tetragonal Y2Cu2O2SeS in P4mm, tetragonal; r2SCAN + spin-orbit coupling; S (undoped, 900 K): -567 μV/K
tetragonal PdB2O4 in I-42d, tetragonal; r2SCAN + spin-orbit coupling (remark: The undoped crystal's own electrons and holes change the coefficient by 10 μV/K or more up to 10¹⁹ per cm³ at 900 K, and the second set's often at heavier doping and lower temperature too. Those values hang on the gap, and on giving electrons and holes the same relaxation time. r2SCAN usually makes a gap too narrow. HSE06 gives these bands a gap of 2.92 eV; The holes are so heavy that they may hop rather than move in bands, which the calculation assumes); intrinsic c-axis thermopower at 900 K: -28 μV/K
CuSnSbSe3 in P21/m; r2SCAN + spin-orbit coupling (remark: The undoped crystal's own electrons and holes change the coefficient by 10 μV/K or more up to 10¹⁹ per cm³ at 600 K and up to 10²⁰ at 900 K, and the second set's often at heavier doping and lower temperature too. Those values, of which some even have their sign reversed, hang on the gap, and on giving electrons and holes the same relaxation time. r2SCAN usually makes a gap too narrow. HSE06 gives these bands a gap of 0.66 eV); S (undoped, 300 K): -2 μV/K; S (undoped, 600 K): -9 μV/K; S (undoped, 900 K): -26 μV/K
tetragonal Nb-Fe-Pt-Sn compound Nb2FePtSn2 in I-42d, tetragonal; HSE06 + spin-orbit coupling; intrinsic Seebeck coefficient along the a axis at 600 K: -371 μV/K; intrinsic Seebeck coefficient along the a axis at 900 K: -184 μV/K; intrinsic c-axis thermopower at 600 K: -950 μV/K; intrinsic c-axis thermopower at 900 K: -633 μV/K
orthorhombic antimony trisulfide; r2SCAN + spin-orbit coupling; intrinsic Seebeck coefficient along the a axis at 600 K: 262 μV/K; intrinsic b-axis thermopower at 600 K: -834 μV/K; intrinsic c-axis thermopower at 600 K: 62 μV/K; intrinsic c-axis thermopower at 900 K: 3 μV/K
orthorhombic MgOs3B4 (magnesium osmium boride) in Cmcm, orthorhombic; HSE06 + spin-orbit coupling; S (undoped, 300 K): 0 μV/K; S (undoped, 600 K): -2 μV/K; S (undoped, 900 K): -2 μV/K
tetragonal CZTS in P-42c, tetragonal; HSE06 + spin-orbit coupling; S (undoped, 600 K): -606 μV/K
triclinic NaP15 (sodium phosphide) in P-1, triclinic; HSE06 + spin-orbit coupling; thermoelectric power of the undoped crystal along its lowest-resistivity direction at 900 K: -706 μV/K; thermopower S at 900 K (undoped, direction of second-highest electrical conductivity): -204 μV/K; zero-doping Seebeck coefficient at 900 K in the third most conductive principal direction: -440 μV/K
orthorhombic NbNiTe5 (niobium nickel telluride) in Cmcm, orthorhombic; HSE06 + spin-orbit coupling; intrinsic c-axis thermopower at 300 K: -10 μV/K; intrinsic c-axis thermopower at 600 K: -19 μV/K; intrinsic c-axis thermopower at 900 K: -30 μV/K
triclinic TeSe3O in P1, triclinic; HSE06 + spin-orbit coupling; thermopower S at 900 K (undoped, direction of second-highest electrical conductivity): -44 μV/K; zero-doping Seebeck coefficient at 900 K in the third most conductive principal direction: 43 μV/K
cubic TiRhAs (titanium rhodium arsenide) in F-43m, cubic; HSE06 + spin-orbit coupling; S (undoped, 900 K): 395 μV/K
trigonal AgScP2Se6 in P-31c, trigonal; r2SCAN + spin-orbit coupling; S (undoped, 900 K): 7 μV/K
Ba2SrGa2As4 in C2/m; r2SCAN + spin-orbit coupling (remark: The undoped crystal's own electrons and holes change the coefficient by 10 μV/K or more up to 10¹⁸ per cm³ at 300 K, up to 10¹⁹ at 600 K and up to 10²⁰ at 900 K, and the second set's often at heavier doping and lower temperature too. Those values hang on the gap, and on giving electrons and holes the same relaxation time. r2SCAN usually makes a gap too narrow. HSE06 gives these bands a gap of 0.44 eV); zero-doping Seebeck coefficient at 300 K in the third most conductive principal direction: 104 μV/K; zero-doping Seebeck coefficient at 600 K in the third most conductive principal direction: 61 μV/K
rhombohedral Ge3As2Se6 in R-3m, rhombohedral; HSE06 + spin-orbit coupling; S (undoped, 300 K): 17 μV/K
tetragonal Ba4SrSn5O15 (barium strontium tin oxide) in P4/mmm, tetragonal; r2SCAN + spin-orbit coupling; intrinsic c-axis thermopower at 900 K: -845 μV/K
tetragonal Ca3ZnON2 in P4/mmm, tetragonal; r2SCAN + spin-orbit coupling (remark: The undoped crystal's own electrons and holes change the coefficient by 10 μV/K or more up to 10¹⁹ per cm³ at 900 K, and the second set's often at heavier doping and lower temperature too. Those values hang on the gap, and on giving electrons and holes the same relaxation time. r2SCAN usually makes a gap too narrow. HSE06 gives these bands a gap of 1.47 eV); S (undoped, 900 K): 6 μV/K
hexagonal GaTe in P63/mmc; r2SCAN + spin-orbit coupling (remark: The undoped crystal's own electrons and holes change the coefficient by 10 μV/K or more up to 10¹⁸ per cm³ at 600 K and up to 10¹⁹ at 900 K, and the second set's often at heavier doping and lower temperature too. Those values hang on the gap, and on giving electrons and holes the same relaxation time. r2SCAN usually makes a gap too narrow. HSE06 gives these bands a gap of 0.78 eV); S (undoped, 900 K): -62 μV/K
tetragonal Sc2Rh5AlB2 (scandium rhodium aluminum boride) in P4/mbm, tetragonal; r2SCAN + spin-orbit coupling (remark: The undoped crystal's own electrons and holes change the coefficient by 10 μV/K or more up to 10²¹ per cm³ at 300 K, up to 10²¹ at 600 K and up to 10²¹ at 900 K, and the second set's often at heavier doping and lower temperature too. Those values hang on the overlap, and on giving electrons and holes the same relaxation time. r2SCAN can close a real gap); S (undoped, 900 K): 32 μV/K
Hg5Te4Se in R3m; r2SCAN + spin-orbit coupling (remark: The undoped crystal's own electrons and holes change the coefficient by 10 μV/K or more up to 10¹⁹ per cm³ at 300 K, up to 10²⁰ at 600 K and up to 10²⁰ at 900 K, and the second set's often at heavier doping and lower temperature too. Those values, of which some even have their sign reversed, hang on the overlap, and on giving electrons and holes the same relaxation time. r2SCAN can close a real gap. HSE06 gives these bands no gap); S (undoped, 300 K): -1 μV/K
rhombohedral Bi2MgTe4 (bismuth magnesium telluride) in R-3m, rhombohedral; r2SCAN + spin-orbit coupling (remark: The undoped crystal's own electrons and holes change the coefficient by 10 μV/K or more up to 10¹⁸ per cm³ at 300 K, up to 10¹⁹ at 600 K and up to 10²⁰ at 900 K, and the second set's often at heavier doping and lower temperature too. Those values, of which some even have their sign reversed, hang on the gap, and on giving electrons and holes the same relaxation time. r2SCAN usually makes a gap too narrow. HSE06 gives these bands a gap of 0.16 eV); intrinsic c-axis thermopower at 900 K: 56 μV/K
hexagonal Ru2B3 (ruthenium boride) in P63/mmc, hexagonal; r2SCAN + spin-orbit coupling (remark: The undoped crystal's own electrons and holes change the coefficient by 10 μV/K or more up to 10²¹ per cm³ at 300 K, up to 10²¹ at 600 K and up to 10²¹ at 900 K, and the second set's often at heavier doping and lower temperature too. Those values hang on the overlap, and on giving electrons and holes the same relaxation time. r2SCAN can close a real gap); intrinsic Seebeck coefficient along the a axis at 300 K: 1 μV/K; intrinsic Seebeck coefficient along the a axis at 600 K: 2 μV/K; intrinsic Seebeck coefficient along the a axis at 900 K: 3 μV/K; intrinsic c-axis thermopower at 300 K: 5 μV/K
rhombohedral InGeSe in R-3m, rhombohedral; HSE06 + spin-orbit coupling; intrinsic c-axis thermopower at 600 K: 28 μV/K
orthorhombic Cu2CdSiTe2S2 in Fmm2, orthorhombic; HSE06 + spin-orbit coupling; intrinsic Seebeck coefficient along the a axis at 600 K: -15 μV/K
tetragonal Sr2Cu2ZnO2Se2 in I4/mmm, tetragonal; HSE06 + spin-orbit coupling; S (undoped, 900 K): -730 μV/K